tetragonal (P42/nmc) ZrO2:Co with Co at a cation-site fraction of 3.12% and compensating V_O at an O-site fraction of 1.56%, fully relaxed Zr31CoO63 supercell, one special quasi-random structure by r²SCAN+rVV10 => average QTAIM atomic charge of Co 1.37 e, average QTAIM atomic charge of Zr 2.70 e, average QTAIM atomic charge of O -1.35 e
[In(OH)(H2O)5]²⁺ in aqueous solution, octahedral structure, 2S + 1 = 1 by ωB97M-V/SMD//B3LYP-D4 with no outer waters => HOMO energy level (E_HOMO) -10.982 eV, E_LUMO (possibly a diffuse state) -0.087 eV, implicit-solvent free energy of solvation -986.9 kJ mol⁻¹, dipole moment in the center-of-mass frame 8.15 D
gas-phase reaction Mg(acac)2(PMe3) → Mg(acac)2 + PMe3, acac: acetylacetonato by ωB97M(2)//PBE0-D3(BJ) (remark: not checked against measurements) => DH_298 (bond dissociation enthalpy) 36.9 kJ mol⁻¹
anatase titanium dioxide [I41/amd], Pt_i by HSE06 (remark: a lower state may be missing; spin-orbit coupling matters here, and is left out; less sure for a partly filled d or f shell; an unsure finite-size correction; the carriers may be the host's own; a charge may not be stable; the host's gap is unsure; this method missed its lab check) => (+5/+4) CTL above the VBM 0.32 eV, (+5/+4) CTL below the CBM 3.36 eV
amorphous Si3N4 with 4.3 NH2 and 4.3 NH per nm², reaction [C2H3O2]* + Ru(PhEt)(Et-chd) → [C2H3O2]Ru(PhEt)* + Et-chd (Ru(PhEt)(Et-chd) = (1-ethyl-1,4-cyclohexadiene)(ethylbenzene)ruthenium) at a full inhibitor layer of acetic acid (bound by AcOH + NH2* → C2H3O2* + NH3; 4.3 per nm²), 1.16 nm² cell, gas at 10 Pa by transition-state theory on ωB97M-V//r²SCAN+rVV10 (remark: not checked against measurements; crowded by its periodic images; from a constrained structure, not a true saddle; its edge-sharing tetrahedra may be unusually reactive; one patch of a glass that a learned potential made; the products lie above the transition state; the slab has a lower form; with estimated vibrations) => kB T² d ln k/dT for the reaction from the adsorbed state at 250 °C 2.66 eV, log10 k_fwd (k_fwd in s⁻¹, adsorbed reactant) at 250 °C -10.2
B2 TiRh [Pm-3m], r2SCAN structure by LAK + Boltzmann transport with a constant mean free path (remark: the same calculation in r2SCAN missed its lab check; the lattice has imaginary phonons at 295 K in one or more functionals) => weak-field ordinary Hall coefficient at 295 K -0.916 ×10⁻¹⁰ m³/C
CH3C(O)2CHC(CH3)O* → acac* + O* on the Ir(111) surface, acac: acetylacetonate by optB88-vdW//rev-vdW-DF2 (remark: the same calculation in rev-vdW-DF2 missed its lab check) => activation energy (Ea) relative to the adsorbed reactant state 0.82 eV
H transfer from N2H4* to Me-amd* to form HMe-amd* and NH2NH* on Ru(0001), HMe-amd: N,N'-dimethylacetamidine, Me-amd: N,N'-dimethylacetamidinate by r²SCAN+rVV10//rev-vdW-DF2 (remark: not checked against measurements) => ΔE_rxn (species adsorbed separately) -0.41 eV